Simulation summary

1. Ba4 Ga1 I3 (C2/m, no. 12): HSE06 with spin-orbit coupling energy gap E_g from HSE06 with spin-orbit interaction 0.00 eV, E_inv (HSE06, negative for inverted bands) 0.18 eV, topologically nontrivial band gap calculated with HSE06 0.00 eV
2. yttrium chromite (Pnma, no. 62): Boltzmann equation in r²SCAN+U (remark: without scattering by spins) ratio of κ_ph along the most conductive direction to that along the least conductive (300 K, Boltzmann equation, r²SCAN+U) 1.01, lowest directional κ_L at room temperature (r2SCAN+U, phonon BTE) 9.55 W/mK, r2SCAN+U direction-averaged lattice thermal conductivity κ_L at room temperature 9.60 W/mK
3. Au2 Mg7 Pt2 (I4/mmm, no. 139), (112) facet: r2SCAN meta-GGA work function 4.0 eV
4. Fe2Co3Ga (P-3m1): r²SCAN+DMFT at 600 K with a fixed double counting visible light transmittance of a 10 nm metal film (DMFT) 23 %, paramagnetic gap from the DMFT optics calculation 0.0 eV, ∫σ_DMFT(ω)dω/∫σ_band(ω)dω for ħω below 0.5 eV 50 %, DMFT absorption coefficient at 5000 nm 22.9 per μm, DMFT reflectance at 5000 nm 80 %, solar absorptance α_s of a planar surface (DMFT) 34.9 %
5. Nd1 O1 Sb1 Zn1 (P4/nmm, no. 129), temperature: 300: r2SCAN meta-GGA lattice thermal conductivity along [001] at room temperature obtained by solving the BTE with r2SCAN force constants 1.99 W/mK, κ_L(isotopically pure)/κ_L(natural) − 1 (r2SCAN, 300 K) 0.8 %
6. C2 Si1 Zr3 (P6₃/mmc, no. 194): r2SCAN meta-GGA E_f -0.9 eV/atom
7. Ga1 In3 O6 (Ia-3, no. 206), (332) facet: r2SCAN meta-GGA surface energy 1.1 J/m^2
8. SiAs4Te7 (P-3m1): r²SCAN+D4 net magnetization 0.0 μ_B/atom